Computed values

formula, system, functional, oxygen-silicon distance in the activated complex (bond being broken) [Å], "ν‡ (magnitude of the imaginary frequency, fixed slab) [1/cm]", net Bader charge of the adsorbate at the transition state [e], ΔE_ZPE‡ for the forward reaction [eV]
reaction Si(CH3)2(OCH(CH2N(CH3)2)(CH3))* → dmap* + Si(CH3)2* on Ni(111), dmap: 1-dimethylamino-2-propoxide, rev-vdW-DF2, 2.49, 160, -0.01, -0.06